First-principles data

- Sc2Ga3AlN6(010) in #65, 6.4 Å film: r2SCAN+rVV10 electron affinity 3.52 eV
- IrPTe in P213, (001) surface, 15.1 Å film: HISS electron affinity 4.36 eV
- ZrSe2I2, sheet: SCAN+rVV10 electron affinity 4.45 eV
- AuHS in #39, sheet, 1 layer: rVV10 electron affinity 2.95 eV
- Ga4N3As(010) in #8, 5.0 Å film: HSEsol electron affinity 4.08 eV
- Al5P2AsSb2(11-20) in #160, 6.1 Å film: GAM electron affinity 4.66 eV
- RbScGeCl6(11-20) in #149, 10.0 Å film: DFT-r2SCAN electron affinity 3.50 eV
- MgCd3S2Se2 in R3m, (11-20) surface, 6.3 Å film: DFT-r2SCAN electron affinity 3.75 eV
- NaICl2(10-10) in #194, 11.4 Å film: DFT-HSE06 electron affinity 4.23 eV
- Ti2HgBr4(010) in #12, 6.9 Å film: DFT-r2SCAN electron affinity 4.02 eV
- GaVO4 in Cmcm, (110) surface, 4.6 Å film: DFT-HSE06 electron affinity 5.47 eV
- MgCd3STe3(11-20) in #156, 11.1 Å film: N12-SX electron affinity 3.21 eV
- Hf2S3Se in #6, sheet, 2 layers: DFT (LDA) electron affinity 5.39 eV
- GdNiO3 in Pnma, (100) surface, 8.2 Å film: DFT-PBEsol electron affinity 5.50 eV
- BaMgBiH(100) in #129, 4.7 Å film: DFT-PBEsol electron affinity 2.00 eV
- ReTe2 in P-1, sheet, 1 layer: HSE06+D3 electron affinity 3.52 eV